Ag$_{2}$SnSe$_{2}$ in C2/c, monoclinic was studied in r2SCAN+rVV10, where its permittivity at 633 nm (ε1) equals 11 and its permittivity at 633 nm (ε2) equals 27. Within r2SCAN+rVV10, monoclinic Li3CeCl7 in Cm is found to have a distance to the next valence band of 0.07 eV.